compound  theory  remark  thermochemical threshold at 0 K [eV]
gas-phase dissociative electron attachment e⁻ + GaCpMe2 → GaMe2 + Cp⁻  B2GP-PLYP-D3(BJ)//ωB97X-D3(BJ)  not checked against measurements  1.22
gas-phase electron–OsH3 collision process yielding the OsH2⁺ fragment ion, a neutral H atom and 2 free electrons  B2GP-PLYP-D3(BJ)//ωB97X-D3(BJ)  not checked against measurements  11.26